First-principles data

crystal; symmetry; system; functional; remark; magnetic moment per atom [μB per atom]
NiCoIr₂; -; (100)-oriented slab, around 7 angstroms thick, outermost cobalt swapped out for platinum; DFT-PBEsol; -; 0.14
tetragonal Ni₃Mn(100) surface; I4/mmm; d_slab = 8.8 Å; DFT (r2SCAN); -; 1.50
U2BiN2; I4/mmm; (101) surface, 3.7 Å film; DFT-PBEsol; -; 0.61
tetragonal PdPt₄Co; P4/mmm; -; v2-sregTM; -; 0.55
M'-type TaDyO₄; -; -; EV93; not the ground state; 0.83
tetragonal CrWB₂(100) surface; I4₁md; d_slab = 4.5 Å; DFT-PBEsol; -; 0.13
tetragonal Ga₂ZnMn₅; I4/mmm; -; hybrid DFT (HSE06); -; 2.18
monoclinic Co₃FeScZr₃; C2/c; -; DFT (r2SCAN); -; 0.32
Rb3Mn2Br7; I4/mmm; (001) surface, 13.6 Å film; HLE16; not the ground state; 0.83
Co3Ge2; R-3m; -; DFT (LDA); -; 0.20
monoclinic PtNi₂F₈(001) surface; C2/m; d_slab = 12.5 Å; DFT-PBEsol; not the ground state; 0.36
trigonal Ni₂Pd(101̄0) surface; P3̄m1; d_slab = 6.7 Å; vdW-DF2; -; 0.54
hexagonal Ni₃MnMg₂; P6₃/mmc; -; DFT (r2SCAN); -; 0.68
tetragonal Co₄LaCaAs₄(101) surface; P4/mmm; d_slab = 14.8 Å; DFT (r2SCAN); doubtful: the cells may be in different spin or electronic states, so their differences needn't come from the stated change; 0.30
hexagonal Co₅Fe(101̄0) surface; P6̄2m; d_slab = 11.1 Å; DFT (r2SCAN); -; 1.94
rhombohedral Al₂CoTi; R3̄m; -; WC; -; 0.25
CrTiCN; P4mm; (110) surface, 10.4 Å film; HSEsol; -; 0.60
Cs2KMoBr4Cl2; I4/mmm; -; hybrid DFT (HSE06); -; 0.30
hexagonal AlAgCo₂(112̄0) surface; P6̄m2; d_slab = 4.0 Å; DFT-PBEsol; -; 0.63
Fe3CoPd4Mn4Ni4; P2/m; -; DFT (r2SCAN); -; 1.79
monoclinic Pt₂Ni₂Co; C2; -; DFT (r2SCAN); -; 0.89
tetragonal RuMnCaSi₂(100) surface; I4̄m2; d_slab = 7.9 Å; DFT-PBEsol; -; 0.57
orthorhombic RhIr₂Fe(110) surface; Pmm2; d_slab = 8.7 Å; DFT (r2SCAN); not the ground state; 0.81
rhombohedral VMgN₂(101̄0) surface; R3̄m; d_slab = 5.8 Å; HISS; -; 0.23
Ba2TiMnSe6; -; (10-10) film, about 12 Å thick; DFT-PBEsol; not the ground state; 0.28
YMn2Ge2; I4/mmm; -; hybrid DFT (HSE06); -; 1.46
tetragonal Pt₈Co(100) surface; I4/mmm; d_slab = 16.5 Å; vdW-DF2; -; 0.40
monoclinic VTeI; P2₁/m; -; PBEsol+SOC; -; 0.67
monoclinic Pt₂Co₅(100) surface; C2/m; d_slab = 8.0 Å; DFT (r2SCAN); -; 1.55
cubic InFe₇C₂; Fm3̄m; -; DFT-PBEsol; -; 1.12
AuPd₈Fe₂; -; (001)-oriented slab, around 12 Å in thickness, indices relative to the ordered structure's axes; HSE12s; -; 0.85
monoclinic Co₁₆NbTi; C2/m; -; DFT (r2SCAN); doubtful; 1.35